Calculated properties

ZrO2, polar orthorhombic Pca21 structure, O sublattice 3.12% vacant with no charge compensation, Zr32O62 supercell of a (111) film at -2% biaxial strain, uniform switching path through Pbcm with oxygen crossing the cation planes / r2SCAN+rVV10 / V‡ per cation site: 32.27 Å^3 / computed band gap Eg (at the transition state): 1.92 eV
boron nitride (F-43m), B primary knock-on atom (PKA), with 4 N neighbours, 184 atoms per supercell, T = 0 K / r2SCAN molecular dynamics (remark: not checked against measurements) / mean threshold displacement energy for any lasting damage, over 6 random directions: 78.5 eV / ⟨Ed⟩ (Frenkel pair, not necessarily of the recoiling atom), 6 random directions: 78.5 eV
Ti(NH2)Br3 + NH3 → Ti(NH2)2Br2 + HBr (gas-phase protonolysis) / transition-state theory with Eckart tunneling on ωB97M-V//ωB97X-D3(BJ) (remark: this method missed its lab check on rates) / high-pressure-limit log₁₀(reaction efficiency per collision) at 100 °C: -12.7 / high-pressure-limit log₁₀(reaction efficiency per collision) at 200 °C: -11.1 / high-pressure-limit log₁₀(reaction efficiency per collision) at 300 °C: -10.0 / high-pressure-limit log₁₀(reaction efficiency per collision) at 400 °C: -9.2
Ru(0001) surface with a (2×2) overlayer of O in hcp hollows at 0.25 ML coverage, band of the Ru-O stretch of O bonded to three Ru and Ti (the lower in wavenumber of 2 such; 2 modes per cell) at the reacting site after the step Ti(NMe2)4 → Ti(NMe2)3* + NMe2*, supercell cross-section 1.0 nm² / r2SCAN+rVV10 (remark: the product may have lower forms) / mean bond distance of the stretching bonds: 2.091 Å / Cartesian IFC between the bonded atoms in the bond direction: 5.6 eV/Å² / contribution of the assigned motion to the band: 76 %
reaction AlCl3* → AlCl2* + Cl* on Al-terminated θ-CuAl2(001) precovered with 2.2 acac per nm², 1.83 nm² cell, acac: acetylacetonate / harmonic transition-state theory on r2SCAN+rVV10//rev-vdW-DF2 (remark: the same calculation in rev-vdW-DF2 missed its lab check on clean surfaces' barriers; the surface itself rearranges; the layer rearranges into a lower form than its reference; the saddle has no imaginary mode on a rigid slab; counts from the reactant's rearranged layer; the top may be too high, as its layer is in a higher form than the reactant's; may be too fast, as any rise to the separated fragments isn't counted) / decadic logarithm of the forward rate coefficient in s⁻¹ at 200 °C: 8.5 / decadic logarithm of the forward rate coefficient in s⁻¹ at 300 °C: 9.1 / decadic logarithm of the forward rate coefficient in s⁻¹ at 400 °C: 9.6
diamond cubic Si (Fd-3m), Au on Si's site next to Te on Si's site, charge 0, spin 1/2, about Cs symmetry, nucleus: Si with 4 Si at 2.36 to 2.37 Å, 5.9 Å from the atom with the most spin, mean of 2 alike / PBEsol on HSE06 geometries / local spin population from Voronoi analysis: 0.033 electrons
bare Nb(110), etch step CHF3(g) → CHF (on 4 Nb) + 2 F (each on 3 Nb) (CHF3 breaking its C-F bond), 1.23 nm² cell / transition-state theory on RPBE//r2SCAN+rVV10 (remark: not checked against measurements) / log10(rate/s⁻¹) per free site, from the gas at 1 Torr and 25 °C: -14.9 / log10(rate/s⁻¹) per free site, from the gas at 1 Torr and 250 °C: -7.3 / log10(rate/s⁻¹) per free site, from the gas at 1 Torr and 600 °C: -2.9
wurtzite zinc oxide, defect pair of a silver dopant on a zinc site and a nitrogen dopant on an oxygen site (Ag_Zn–N_O), charge +2, spin 1, about Cs symmetry, nucleus: Zn with 4 O at 1.92 to 2.11 Å, 2.89 Å from the atom with the most spin, mean of 2 alike / r2SCAN on HSE06 geometries / CQ(⁶⁷Zn): 40.1 MHz / local spin population from Voronoi analysis: 0.016 electrons
hexagonal gallium nitride, osmium dopant on a gallium site (Os_Ga), charge 0, spin 1/2, about Cs symmetry, nucleus: N with 3 Ga at 1.93 to 1.96 Å and 1 Os at 1.98 Å, 1.98 Å from the atom with the most spin / HSE06 / a_iso(¹⁴N): 2.10 MHz / ¹⁴N anisotropic hyperfine constant b (A∥ = a + 2b): 3.60 MHz / ¹⁴N nuclear quadrupole coupling constant: -0.83 MHz / EFG asymmetry parameter η: 0.79 / local spin population from Voronoi analysis: 0.052 electrons / s-projected spin magnetization within the atom's PAW sphere: 0.001 electrons
cubic zinc selenide, defect pair of a chlorine dopant on a selenium site and a hydrogen interstitial defect (Cl_Se–H_i), charge 0, C2v symmetry, local vibrational mode: the 2nd highest of 4, a bend or wag of H across its bonds to Zn and Zn / RPBE at r2SCAN's lattice / harmonic vibrational frequency (64-site supercell, single k-point): 769 1/cm
P63mc GaN containing 2.7×10²¹ cm⁻³ of Sn_N substitutional defects (6.25% of N sites), periodic arrangement of neutral dopant atoms, cell size and shape as in the undoped r2SCAN bulk / r²SCAN (remark: not checked against measurements) / mean stress-free linear lattice strain: 2.288 % / relative c-axis expansion expected on cell optimization: 3.287 % / relative linear expansion perpendicular to c expected on cell optimization: 1.789 % / Δa/a per unit doping concentration: 8.33 Å^3 / computed bandgap shift caused solely by the dopants' lattice strain: -0.510 eV
surface reaction SiH2Cl2* → SiHCl2* + H* over CoSi(100) (Co/Si termination) at an iPr-amd coverage of 1.3 per nm², 1.56 nm² cell, iPr-amd: N,N'-diisopropylacetamidinate / harmonic transition-state theory on optB88-vdW//rev-vdW-DF2 (remark: the same calculation in rev-vdW-DF2 missed its lab check on clean surfaces' barriers) / log10 of the backward rate constant in site⁻¹ s⁻¹ at 300 °C and unit coverages: 10.2 / log₁₀ of the reaction probability per gas-surface collision at 300 °C, without blocking by the layer: 0.0
interstitial H atom near the interface of a GeO2 layer on Ge(110), d = 4.8 Å from interface 2 into a-GeO2, bonding: 1 O (q = +1), 1 O (q = -1) / r²SCAN (remark: one site in one model; one charge is only metastable; the H stays a proton, with its electrons on the stack's own atoms; its depth differs with its charge; the same calculation in HSE06 missed its lab check) / (+1/0) charge transition level above the Ge VBM: 1.04 eV / (+1/-1) charge transition level above the Ge VBM: 0.63 eV
Cu(110) (clean surface), ordered monolayer of the carboxylic acid C13H26O2 (R-COOH → RCOO* + ½ H2, R = dodecyl), packing density 4.46 molecules/nm², 2 per supercell / optB88-vdW on rev-vdW-DF2 geometries (remark: this kind of calculation missed its lab check; such changes were mostly too negative; noisy by about 0.05 eV; a thicker slab binds a little more weakly) / work function change upon coating: -0.47 eV
monoclinic gallium oxide, osmium dopant on a gallium site (Os_Ga), Ga site surrounded by 6 O atoms averaging 2.00 Å away, m_tot(q = +1) = 2 μB, m_tot(q = 0) = 1 μB / r²SCAN (remark: the host also self-traps holes; such energies were too low in their lab check) / vertical photoluminescence energy for hole capture at charge 0: 1.89 eV
rutile titanium dioxide, iridium dopant on a titanium site (Ir_Ti), total spin moment of 2 μB in the +3 charge state and 3 μB in the +2 charge state / r²SCAN (remark: the spin is unsure; depends on the cell's size; the host also self-traps holes; such energies were too low in their lab check) / vertical hole photoionization energy of the defect in charge state +3: 0.63 eV
substitutional titanium (Ti_Ga) near the interface in an amorphous Al2O3-on-InGa3Zn2O8 stack, both layers amorphous, interface 1, depth 0.4 Å into a-InGa3Zn2O8, 4 oxygen neighbors / TASK (remark: one site in one model; one charge is only metastable; the glass itself may hold the carrier) / trap energy ET − EV for the +1/0 transition, with respect to the a-InGa3Zn2O8 valence band: 3.19 eV
α-quartz SiO2(0001), 9.7 geminal silanols/nm², after OH → Cl exchange of 6.3 per nm², one impact of a neutral 50 eV Ar atom, normal incidence, b(Cl) = 1.52 Å and b(O) = 1.33 Å, with Cl 0.7 Å above and O 2.2 Å below the top, Ts = 0 K / r2SCAN molecular dynamics (remark: not checked against measurements; one trajectory, not a mean) / relaxed Ar depth below the highest host atom (negative above), for the Ar that stays: 5.5 Å / distance from the Ar that stays to the nearest O atom (after relaxing): 2.45 Å / number of original slab bonds still broken between the remaining atoms after relaxation: 0.00
amorphous In-Ga-Zn oxide (In:Ga:Zn = 1:4:1), In atom (bonded to 5 O at 2.00 to 2.24 Å), defect-free, quenched sample 7 / HSE06 on r2SCAN geometries (remark: such values missed their lab check, which had only other elements; a learned potential made the glass) / ¹¹⁵In nuclear quadrupole coupling constant (C_Q): 145 MHz
amorphous Si2N2O surface with 1.7 NH2/nm², 3.4 OH/nm² and 3.4 NH/nm², etch step (*NH)(*O)Si(OH)2 + H2O(g) + H2O(g) → (*O)Si(OH)3 + *NH2 + H2O(g) (H2O breaking the Si-N back bond, with a second H2O as the proton's relay; once the site has reacted with 1 H2O), Si site with initial Si-O bond lengths of 1.62, 1.63 and 1.66 Å and Si-N of 1.71 Å, cleavage of the 1.71 Å bond, 1.18 nm² surface cell / rev-vdW-DF2//r2SCAN+rVV10 (remark: r2SCAN+rVV10 missed its lab check on barriers; a higher saddle may lie on the way; its edge-sharing tetrahedra may be unusually reactive; one patch of a glass that a learned potential made; one site of one small amorphous model; the surface is metastable, as it has a lower form) / barrier height ΔE‡ above the adsorbed pre-reaction complex: 2.04 eV / transition-state energy relative to the separated reactants: 0.54 eV / backward activation energy Ea,b (adsorbed products as reference): 0.39 eV / overall barrier height (greatest energy of any state above any preceding one, desorption steps included): 2.24 eV
hydrogen interstitial close to the amorphous Al2O3/amorphous Si3N4 interface, site in a-Al2O3 at 0.5 Å from interface no. 2, bound to 1 O in the +1 state and to 2 Al in the -1 state / HSE06 (remark: one site in one model; a metastable level; the H stays a proton, with its electrons on the stack's own atoms; its depth differs with its charge; this method missed its lab check) / trap energy ET − EV for the 0/-1 transition, with respect to the a-Al2O3 valence band: 3.36 eV / separation between the amorphous Al2O3 conduction-band edge and the 0/-1 trap level, EC − Et: 2.08 eV
reactant complex of the gas-phase reaction CoCp2 + Si(OH)3(Si(OH)3) → Co(Si(OH)3)Cp + Si(OH)3(cyclo[CHCHCHCHCH]), doublet; second reactant: a molecular model of an oxygen vacancy, which is an Si-Si bond; surface modeled: silica / r2SCAN-D4//ωB97X-D3(BJ) (remark: not checked against measurements) / ΔH_298 with respect to the isolated reactants: -28.7 kJ mol⁻¹
monoclinic ZrO2 (P21/c), Ta on Zr's site next to Y on Zr's site, in its lowest form at each charge / HSEsol (remark: not checked against measurements) / (+1/0) donor level above the valence band: 0.31 eV / pressure coefficient of ε(+1/0) − EV: 7 meV/GPa / pressure coefficient of the (+1/0) transition level relative to the conduction band, as depth below the CBM: 0 meV/GPa
SiH2Cl2* dissociation to SiH2Cl* + Cl* on the Ru/Si termination of CsCl-type RuSi(110), Cl-precovered at 7.2 nm⁻², cell cross-section 0.97 nm^2 / harmonic transition-state theory on r2SCAN+rVV10//rev-vdW-DF2 (remark: the same calculation in rev-vdW-DF2 missed its lab check on clean surfaces' barriers; the saddle has no imaginary mode on a rigid slab; the surface itself rearranges; the layer rearranges into a higher form than its reference, and a lower one may exist; the saddle is mainly another motion than the bond's breaking) / log10 of the backward rate constant in site⁻¹ s⁻¹ at 300 °C and unit coverages: 6.5 / log₁₀ of the reaction probability per gas-surface collision at 300 °C, without blocking by the layer: -7.4
polar o-ZrO2 co-doped on the cation sublattice with Mg (3.12%) and Ta (6.25%), all stresses relaxed to zero, one SQS model Zr29Ta2MgO64, homogeneous (not domain-wall) switching with polar and spacer layers swapped / r2SCAN+rVV10 (remark: this method missed its lab check; another path to the same state is lower; real films switch at far lower fields) / ideal coercive field from the steepest point of the switching energy profile, forward: 12.5 MV/cm / intrinsic coercive field from max. dE/dP along the path, backward switching: 13.4 MV/cm
SiH2Cl2* dissociation to SiHCl2* + H* on the (10-12) face of Si-terminated TaSi2 carrying 3.9 N(CH3)2 per nm², cell cross-section 1.53 nm^2 / optB88-vdW//rev-vdW-DF2 (remark: the same calculation in rev-vdW-DF2 missed its lab check on clean surfaces' barriers; the layer rearranges into a higher form than its reference, and a lower one may exist; the surface itself rearranges; getting through the layer probably has a higher barrier) / reverse barrier height, Eb,rev, from products at infinite separation on the surface: 0.51 eV
hydrogenated amorphous Si network (H12Si108) in which 10% of the atoms are H, reaction Si-Si + CH3OH → Si-OCH3 + H-Si of one molecule with one Si-Si bond, typical homopolar bond of 2.29 Å, target Si with 2 H and 2 Si neighbours, departing Si with 4 Si neighbours making 101°, 103°, 132° with the bond / rev-vdW-DF2 on r2SCAN+rVV10 geometries (remark: not checked against measurements; a learned potential made the glass; some cells of the glass have a lower form) / reactant complex energy with respect to the isolated molecule and the empty glass: 0.87 eV
Ni_5 supported on the 0.5 ML (2×1) phase of O chemisorbed in the threefold hollows of W(110), unreacted with the surface / r2SCAN+rVV10 (remark: this method missed its lab check; a larger cell may hold a lower, longer shape; rests on an intact structure that is metastable against reacting with the surface; the flat form isn't level) / heaped or upright form energy, taken relative to the flat-lying form: 0.51 eV
equiatomic iron-cobalt (Pm-3m), under uniaxial tension along [100], all other stress components relaxed / PBEsol / bond length d of the most stretched Co–Co pair at a tensile strain of 0%: 2.802 Å / bond length d of the most stretched Co–Co pair at a tensile strain of 1%: 2.830 Å / bond length d of the most stretched Co–Co pair at a tensile strain of 2.5%: 2.872 Å / bond length d of the most stretched Co–Co pair at a tensile strain of 5%: 2.942 Å / bond length d of the most stretched Co–Co pair at a tensile strain of 7.5%: 3.012 Å / bond length d of the most stretched Co–Co pair at a tensile strain of 10%: 3.082 Å
the reaction Ir(cod)(Cp)* + O* → Ir(cyclo[CCHCHCHCH])(cod)* + OH* on Ir(111), cod: 1,5-cyclooctadiene / harmonic transition-state theory on optB88-vdW//rev-vdW-DF2 (remark: the same calculation in rev-vdW-DF2 missed its lab check on barriers; an adsorbate's ring lies on the surface, and has nearly left its metal; a lower path, on which other bonds change too, may exist; only an estimate, as no saddle converged) / log10 of the backward rate constant in site⁻¹ s⁻¹ at 300 °C and unit coverages: -12.5
monoclinic hafnium oxide (P2_1/c), defect pair of an aluminum dopant on a hafnium site and an oxygen-site vacancy (Al_Hf–V_O), O site surrounded by 3 Hf atoms averaging 2.08 Å away, m_tot(q = +1) = 0 μB, m_tot(q = 0) = 1 μB / HISS (remark: such values missed their lab check) / structural relaxation energy of the q = +1 state from the atomic positions of the q = 0 state: 1.27 eV / Huang–Rhys S of the final charge state +1 after a vertical transition at the geometry of charge state 0: 40 / effective phonon energy at charge +1, +1/0 configuration coordinate: 27 meV / structural relaxation energy of the q = 0 state from the atomic positions of the q = +1 state: 1.22 eV / Huang–Rhys S of the final charge state 0 after a vertical transition at the geometry of charge state +1: 39 / effective phonon energy at charge 0, +1/0 configuration coordinate: 27 meV
4H-silicon carbide, defect pair of a beryllium dopant on a silicon site and a vanadium dopant on a silicon site, 4H, Q = -1, Si–C bonds of 1.88–1.89 Å (4 bonds) at one Si site and 1.89–1.90 Å (4 bonds) at the other / r²SCAN (remark: such values missed their lab check) / Si 2p ΔBE (initial state, defective minus perfect crystal, 2-atom average at 3.4 Å from the defect center): -0.59 eV / defect-induced change in the 2p binding energy of one silicon atom 3.7 Å from the center of the defect (initial-state model, relative to the perfect crystal): -0.52 eV / Si 2p ΔBE (initial state, defective minus perfect crystal, 2-atom average at 4.0 Å from the defect center): -0.61 eV / Si 2p ΔBE (initial state, defective minus perfect crystal, 2-atom average at 4.3 Å from the defect center): -0.58 eV